According to r2SCAN meta-GGA, Co2V2O7 (C2/m) has a total magnetic moment per atom of 0.55 μB per atom.